r2SCAN on HSE06 geometries run on bixbyite In2O3 [Ia-3], vacancy on the In sublattice (V_In), charge +2, spin 3/2, on the In site with 6 O at a mean 2.19 Å, about C2 symmetry, nucleus: In with 6 O at 2.10 to 2.27 Å, 2.27 Å from the atom with the most spin, mean of 2 alike (remark: a lower, rearranged state exists; the state is in doubt; the ground state is unsure; the isotropic part lacks core polarization) finished: isotropic hyperfine coupling constant a_iso for ¹¹⁵In = -42.5 MHz, axial component of the ¹¹⁵In hyperfine tensor, (A∥ − a_iso)/2 = -0.52 MHz
hybrid DFT (HSE06) run on monoclinic InGaZnO4 [P2/m], vacancy on the In sublattice (V_In), Ga and Zn ordered in rows, charge -1, spin 1, on the In site with 6 O at a mean 2.19 Å, about C2h symmetry, nucleus: In with 6 O at 2.09 to 2.26 Å, 2.23 Å from the atom with the most spin, mean of 4 alike (remark: this charge is never the stable one; the isotropic part lacks core polarization) finished: isotropic hyperfine coupling constant a_iso for ¹¹⁵In = -39.5 MHz, axial component of the ¹¹⁵In hyperfine tensor, (A∥ − a_iso)/2 = -1.08 MHz